Simulation summary

Na4RuIrO6 [C2], at 6 GPa
functional: vdW-DF-cx
volume per atom: 11 Å3/atom

Ba₃Ti₂SnO₉ [Amm2, No. 38]
functional: PBE
cell parameter a: 4.081 angstrom
lattice parameter b: 17.29 angstrom
unit-cell parameter c: 5.768 angstrom
calculated density: 6.286 g/cm3
avg. NN distance rNN: 2.151 angstrom
shortest Ti–neighbor distance in the first coordination shell: 1.930 angstrom

ZrSi₂C₃ [P6₃mc, No. 186]
functional: PET-MAD-S 1.6 (machine-learned potential)
C44: 15.07 GPa
ν_VRH: 0.348

MoRu2Co3 [P3m1]
functional: MACE-MPA-0 (machine-learned potential)
Voigt–Reuss–Hill shear modulus: 95.69 GPa
Young's modulus E in the Hill approximation: 252.8 GPa
C11: 385.6 GPa
C12: 197.7 GPa
C13: 141.6 GPa
C33: 387.5 GPa

Ti₄C₃ [R3̄m, No. 166], -1.5% isotropic strain within the (101̄0) plane
functional: GFN1-xTB (tight binding)
remark: doubtful: it relaxed to a cell whose proportions differ from the given one's by over 8%
E_strain: 1.862 meV per atom
mean biaxial stress (tension positive): -1.656 GPa

CuAl₃ [Pm3̄m, No. 221]
functional: WC
volume per atom: 15 Å3/atom

Bi₂RuCoO₆ [P4/mmm, No. 123]
functional: PBEsol
E_form: -0.9 eV atom⁻¹

wurtzite BeTe, -3.6% isotropic strain within the (0001) plane
functional: GW (G0W0 from LDA)
calculated minimum direct energy gap: 3.772 eV
measured: unstrained BeTe (F-43m): smallest direct gap 4.2 eV